Calculated properties

| formula | symmetry | functional | result |
|---|---|---|---|
| Ag2BeGeTe4 | I-4 | r2SCAN+rVV10 | phononic thermal conductivity κ_ph parallel to the crystallographic a axis at 300 K from the BTE at the r2SCAN level 1.71 W/(m·K); r2SCAN lattice thermal conductivity κ_L in the b direction at 300 K from the phonon Boltzmann equation 1.71 W/(m·K); phonon thermal conductivity along the c axis at 300 K from r2SCAN Boltzmann transport calculations 1.41 W/(m·K); Λ_50 at 300 K (phonon BTE, r2SCAN) 44.3 nm; average LTC at 300 K excluding isotope scattering, from r2SCAN Boltzmann transport calculations 1.62 W/(m·K); four-phonon contribution to the total scattering rate of heat-carrying phonons at 300 K (dispersion-corrected r2SCAN) 23.3 % |
| Ba4O6Ti | R-3c | r2SCAN meta-GGA | phononic thermal conductivity κ_ph parallel to the crystallographic a axis at 300 K from the BTE at the r2SCAN level 1.92 W/(m·K); r2SCAN lattice thermal conductivity κ_L in the b direction at 300 K from the phonon Boltzmann equation 1.92 W/(m·K); phonon thermal conductivity along the c axis at 300 K from r2SCAN Boltzmann transport calculations 2.38 W/(m·K); Λ_50 at 300 K (phonon BTE, r2SCAN) 16.7 nm; average LTC at 300 K excluding isotope scattering, from r2SCAN Boltzmann transport calculations 2.08 W/(m·K); Γ_4ph/Γ_total of heat-carrying phonons at 300 K (r2SCAN, BTE) 8.7 % |